First-principles data

| Crystal | Symmetry | Case | Functional | Remark | Result |
|---|---|---|---|---|---|
| CuO2Br | - | (11-20) film, about 9 Å thick (on the ordered crystal's own axes), with Co for the outermost Cu | DFT-r2SCAN | - | magnetic moment per atom 0.38 Bohr magnetons per atom |
| 2H-ScCuO2 | P63/mmc | Ce substituting for Sc, 1 in 8 | PBEsol+SOC | - | total spin magnetic moment of the cell 0.954 μ_B; maximum local spin moment 0.697 μ_B; maximum on-site orbital magnetic moment (absolute value) 0.378 μ_B |
| Ta2Mo2C3 | C2/m | (010) surface, 7.7 Å film | r2SCAN+D3(BJ) | - | work function Φ 3.95 eV |
| double perovskite Ba2NbO6Tm | - | - | DFT-r2SCAN | doubtful: the cells may be in different spin or electronic states, so their differences needn't come from the stated change | electronic density of states near the Fermi level (within about 0.4 eV) 0.486 states/eV per atom |
| monoclinic AuBaBi2Pt (010) surface | P2_1/m, monoclinic | 9.8 Å thick film | DFT-r2SCAN | - | work function Φ 3.66 eV |
| tetragonal PtTi2 | I4/mmm, tetragonal | neutral O interstitial defect, supercell size: 27 atoms | DFT-r2SCAN | - | electronic density of states near the Fermi level (within about 0.4 eV) 0.652 states/eV per atom |
| AlIn2Ir2NiTi3 | - | (010)-oriented slab, with a thickness of about 13 Å, orientation given in the ordered crystal's own axes | DFT-PBEsol | - | a-axis lattice constant 3.031 Å; lattice parameter b 7.332 Å; mean nearest-neighbour distance 2.534 Å; vertical distance between the top and bottom atoms 10.65 Å |
| Cd3Zn2S2Te3 | R3m | - | DFT-r2SCAN | - | hole effective mass (harmonic mean over directions) 0.262 m_0 |
| cubic Cr12Pd3Rh | Fm-3, cubic | - | PET-OMat-S (machine-learned potential) | - | bulk modulus K 119 GPa |
| CoAg | P3m1 | (11-20) surface, 5.4 Å film | EAM (force field) | - | specific surface energy 1.34 J/m2 |
| Ca2SnGeSe4 | P2/m | Li substituting for Ge, 1 in 4 | SG4 | doubtful: it includes the strain energy of another functional's geometry | substitutional energy -1.46 eV |
| tetragonal MoTa | P4mm, tetragonal | neutral N interstitial defect, supercell size: 24 atoms | DFT-r2SCAN | - | largest displacement magnitude among host-lattice atoms 0.264 Å |